Computed values

At the ωB97M-V//r2SCAN+rVV10 level, the reaction O-[C3H9Si]* + Zr(NMe2)4 → O-Zr(NMe2)3* + [C3H9Si]NMe2 (Zr(NMe2)4 = tetrakis(dimethylamido)zirconium) at a full inhibitor layer of (dimethylamino)trimethylsilane (bound by SiMe3(NMe2) + H* → SiC3H9* + C2H7N; 3.0 per nm²), less one molecule per cell, on hydroxylated monoclinic ZrO<sub>2</sub> (-111) surface with a bridging OH density of 4.5 nm⁻² (supercell area of 1.33 nm²) (remark: not checked against measurements) shows an adsorbed-product state energy with respect to the isolated reactants of -0.63 eV and a reaction energy including product desorption, relative to the separated reactants of -0.49 eV.
At the rev-vdW-DF2 level, the reaction Ru(hfac)2(CO)* → Ru(hfac)2* + CO* on Ru(0001) (hfac: hexafluoroacetylacetonate) (remark: this method puts whole depositions too far uphill) shows a ΔE<sub>rxn</sub> (species adsorbed separately) of -0.32 eV.
At the optB88-vdW//rev-vdW-DF2 level, the reaction CuCl* → Cu* + Cl* on Al-terminated θ-CuAl2(001) precovered with 3.4 CH3CH(CH2)CH3 per nm² (A = 1.46 nm²) (remark: this method puts whole depositions too far uphill; the surface itself rearranges) shows a ΔE<sub>rxn</sub> (species adsorbed separately) of -0.67 eV.
According to r2SCAN+rVV10, the reaction [C6H4N3]* + MoCl5 → Cl* + [C6H4N3]MoCl4 at a full inhibitor layer of benzotriazole (bound by benzotriazole + OH* → C6H4N3* + H2O; 3.6 per nm²) on amorphous Al<sub>2</sub>O<sub>3</sub> film surface with an areal OH density of 7.2/nm² (supercell area of 1.11 nm²) (remark: not checked against measurements; one patch of a glass that a learned potential made; the slab has a lower form) has a reaction energy including product desorption, relative to the separated reactants of 0.64 eV.
At the r2SCAN+rVV10//rev-vdW-DF2 level, the reaction WCl6* + AlH2* → WCl5* + AlH2Cl* on W(110) (remark: this method puts whole depositions too far uphill) shows a ΔE<sub>rxn</sub> (species adsorbed separately) of -4.16 eV.
At the rev-vdW-DF2//r2SCAN+rVV10 level, the reaction AlMe2(OiPr) → C5H12AlO* + H* (by C-H scission; AlMe2(OiPr) = isopropoxodimethylaluminium) at a full inhibitor layer of butanethiol (bound by BuSH → C4H9S* + ½ H2; 6.1 per nm²), less one molecule per cell, on Cu (111), bare (supercell area of 1.48 nm²) (remark: not checked against measurements; the inhibitors move aside, over an unknown barrier) shows an adsorbed-product state energy with respect to the isolated reactants of 0.04 eV.
At the RPBE//r2SCAN+rVV10 level, the reaction O-H* + Zr(NEtMe)4 → O-Zr(NEtMe)3* + HNEtMe (first ligand exchange) on alpha-cristobalite SiO<sub>2</sub> (101) surface, single silanol coverage 4.9 /nm² (surface supercell of 1.63 nm²) (remark: not checked against measurements) shows a reaction energy from separated reactants to separated products, best site found of -0.71 eV.
At the optB88-vdW//rev-vdW-DF2 level, CHC* → C2* + H* on the Si-terminated tetragonal MoSi<sub>2</sub>(112) surface (remark: not checked against measurements) shows a ΔE<sub>rxn</sub> (species adsorbed separately) of 1.02 eV.
According to optB88-vdW//r2SCAN+rVV10, the reaction Ru(EtCp)* + H2 → RuH* + EtCpH on a-TiO<sub>2</sub> with chemisorbed Ru(EtCp) (OH: 4.1 nm⁻², bound through O, formed from Ru(EtCp)2 + O-H* with EtCpH released) (supercell area of 1.46 nm²) (remark: not checked against measurements; one patch of a glass that a learned potential made; other bonds change too) has an adsorbed-product state energy with respect to the isolated reactants of -0.15 eV, a reaction energy including product desorption, relative to the separated reactants of 2.19 eV and a ΔE<sub>des</sub> (gaseous product) of 2.34 eV.
At the optB88-vdW//r2SCAN+rVV10 level, the reaction O-H* + Hf(MeCp)2Me2 → O-Hf(MeCp)2Me* + CH4 (Hf(MeCp)2Me2 = dimethylbis(methylcyclopentadienyl)hafnium) on β-Si<sub>3</sub>N<sub>4</sub>(0001) surface terminated with 6.0 OH nm⁻² and 6.0 NH nm⁻² (supercell area of 1.50 nm²) (remark: not checked against measurements; the slab has a lower form) shows an adsorbed-product state energy with respect to the isolated reactants of -2.74 eV, a reaction energy including product desorption, relative to the separated reactants of -2.53 eV, a reaction energy between isolated reactants and isolated products, surface annealed of -2.62 eV and a ΔE<sub>des</sub> (gaseous product) of 0.22 eV.
According to rev-vdW-DF2, the reaction dmap* + N2H4* → Hdmap* + NH2NH* on Ni(111) (Hdmap: 1-dimethylamino-2-propanol, dmap: 1-dimethylamino-2-propoxide) (remark: not checked against measurements) has a ΔE<sub>rxn</sub> (species adsorbed separately) of 0.33 eV.
According to optB88-vdW//rev-vdW-DF2, the reaction NH* → H* + N* on Si-terminated TiSi(210) (axes b < c < a) (remark: not checked against measurements) has a ΔE<sub>rxn</sub> (species adsorbed separately) of 0.32 eV.
According to r2SCAN+rVV10//rev-vdW-DF2, the fragmentation of adsorbed SiH<sub>3</sub>SiHSiH<sub>3</sub> into SiH<sub>3</sub>SiH and SiH<sub>3</sub> adspecies on Si-terminated CoSi<sub>2</sub>(111) (remark: not checked against measurements; a bond is so stretched that an adsorbate may be little more than its pieces) has a ΔE<sub>rxn</sub> (species adsorbed separately) of -0.19 eV.
According to rev-vdW-DF2, the reaction IrO(cod)* → Ir(cod)* + O* on Ir(211) (cod: 1,5-cyclooctadiene) (remark: this method puts whole depositions too far uphill) has a ΔE<sub>rxn</sub> (species adsorbed separately) of -0.70 eV.
According to r2SCAN+rVV10, the reaction Br* + H* → HBr(g) (recombinative desorption) at neighbouring atoms of two dimers in one row (Ge-Br and Ge-H) on H/Si(001)-(2×1), H-covered everywhere but the reaction site (surface supercell of 2.36 nm²) (remark: not checked against measurements) has an overall reaction energy, products separated of 2.57 eV.
According to r2SCAN+rVV10//rev-vdW-DF2, the reaction TiI4* + Al* → TiI3* + AlI* on Al-terminated γ-TiAl(110) (remark: this method puts whole depositions too far uphill; the energy of spin polarization is rev-vdW-DF2's; an adsorbed state has a lower form, perhaps behind a barrier; the slab's lower magnetic state isn't used) has a ΔE<sub>rxn</sub> (species adsorbed separately) of -2.50 eV.
According to rev-vdW-DF2, the surface step CH<sub>3</sub>C(C)C(CH)CH<sub>3</sub>(ads) → CH<sub>3</sub>C(C)C(C)CH<sub>3</sub>(ads) + H(ads) on CsCl-structured RuSi(110) with mixed Ru/Si termination (remark: not checked against measurements) has a ΔE<sub>rxn</sub> (species adsorbed separately) of 0.00 eV.
At the r2SCAN+rVV10//rev-vdW-DF2 level, cleavage of hydrogen from surface-bound SiH<sub>3</sub>, with SiH<sub>2</sub> and H both staying adsorbed, on NbSi<sub>2</sub>(10-12) terminated by silicon (remark: not checked against measurements) shows a ΔE<sub>rxn</sub> (species adsorbed separately) of -0.42 eV.
At the RPBE//rev-vdW-DF2 level, the conversion of surface-bound Sc(C5H5)2Cl and AlH<sub>2</sub> into surface-bound Sc(C5H5)2 and AlH<sub>2</sub>Cl on the Al<sub>3</sub>Sc(111) slab with mixed Al/Sc termination (remark: this method puts whole depositions too far uphill) shows a ΔE<sub>rxn</sub> (species adsorbed separately) of 0.56 eV.
At the HSE06-D3(BJ)//r2SCAN+rVV10 level, the etch step (*Si)(*SiH)SiF2 → the surface without it + SiF2(g) (SiF2 leaving; once the site has reacted with 1 HF) on Si(110), with one H on each top Si atom (1.25 nm² cell) (remark: r2SCAN+rVV10 missed its lab check on desorption) shows a ΔE for the reaction giving separated products of 2.06 eV and an E<sub>des</sub> of the gaseous product of 0.43 eV.
According to rev-vdW-DF2//r2SCAN+rVV10, the ligand transfer O* + PCl3 → O-PCl2* + Cl*, which hands Cl to a top Mo atom (originally bonded to 6 O) on pristine α-MoO<sub>3</sub>(010) (cell area 1.29 nm²) (remark: not checked against measurements; a structure isn't fully relaxed; its electronic state is in doubt; the slab may be too thin) has a reaction energy ΔE<sub>r</sub> from the isolated reactants to the product of 0.42 eV.
According to r2SCAN+rVV10//rev-vdW-DF2, CH<sub>2</sub>CHCHCH<sub>2</sub>O(a) → CH<sub>2</sub>CHCHCHO(a) + H(a) on the Rh(111) facet (remark: not checked against measurements; the slab's lower magnetic state isn't used) has a ΔE<sub>rxn</sub> (species adsorbed separately) of -0.65 eV.
According to r2SCAN+rVV10//rev-vdW-DF2, the decomposition of adsorbed cyclo[CH(SiI<sub>2</sub>)CHCHCHCH] to adsorbed cyclo[CH(SiI)CHCHCHCH] and adsorbed I on Si-terminated IrSi(011) (cell axes b < a < c) (remark: not checked against measurements) has a ΔE<sub>rxn</sub> (species adsorbed separately) of -0.25 eV.
According to HSE06-D3(BJ)//r2SCAN+rVV10, the reaction [C2H5S]* + HfCl4 → Cl* + [C2H5S]HfCl3 at a full inhibitor layer of ethanethiol (bound by EtSH + OH* → C2H5S* + H2O; 3.3 per nm²) on amorphous HfO2 with 6.7 OH per nm² (1.19 nm² cell) (remark: not checked against measurements; one patch of a glass that a learned potential made) has a reaction energy including product desorption, relative to the separated reactants of 0.17 eV.
According to RPBE//rev-vdW-DF2, cleavage of chlorine from surface-bound SiClI<sub>3</sub>, with SiI<sub>3</sub> and Cl both staying adsorbed, on NiSi<sub>2</sub>(111) terminated by silicon (remark: not checked against measurements) has a ΔE<sub>rxn</sub> (species adsorbed separately) of -1.08 eV.
At the rev-vdW-DF2 level, *H<sub>2</sub>O + *I → *HI + *OH on the mixed Co/Si-terminated CoSi(100) surface (remark: not checked against measurements) shows a ΔE<sub>rxn</sub> (species adsorbed separately) of 0.64 eV.
At the RPBE//rev-vdW-DF2 level, the reaction cyclo[CH(SiCl3)CHCHCHCH]* → cyclo[CH(SiCl2)CHCHCHCH]* + Cl* on Si-terminated C49-TiSi2(021) (axes a < c < b) (remark: not checked against measurements) shows a ΔE<sub>rxn</sub> (species adsorbed separately) of -0.49 eV.
At the RPBE//rev-vdW-DF2 level, the reaction C2H4* → 2 CH2* on Si-terminated MnP-type RhSi(011) (axes b < a < c) (remark: not checked against measurements) shows a ΔE<sub>rxn</sub> (species adsorbed separately) of 0.75 eV.
According to r2SCAN+rVV10, the reaction [C6H6N]* + WCl5 → Cl* + [C6H6N]WCl4 at a full inhibitor layer of aniline (bound by aniline → C6H6N* + ½ H2; 4.5 per nm²) on pristine (100) surface of TiN (supercell area of 1.78 nm²) (remark: not checked against measurements; the separated products may be too high) has a reaction energy including product desorption, relative to the separated reactants of -0.49 eV.
According to optB88-vdW//rev-vdW-DF2, the reaction SiClI2* → SiClI* + I* on Ni-terminated δ-Ni2Si(100) (axes b < a < c) (remark: not checked against measurements; a bond is so stretched that an adsorbate may be little more than its pieces; an adsorbate has partly split) has a ΔE<sub>rxn</sub> (species adsorbed separately) of -0.52 eV.
According to RPBE//rev-vdW-DF2, the reaction cyclo[CH2CH2CHCHCH]* → CpH* + H* on Mo/N-terminated β-Mo2N(001) (remark: not checked against measurements) has a ΔE<sub>rxn</sub> (species adsorbed separately) of -0.29 eV.
According to rev-vdW-DF2//r2SCAN+rVV10, the reaction SiMe3(OMe) → C4H11OSi* + H* (by C-H scission; SiMe3(OMe) = methoxytrimethylsilane) on Mo (110), bare (supercell area of 1.12 nm²) (remark: not checked against measurements) has an adsorbed-product state energy with respect to the isolated reactants of -1.78 eV.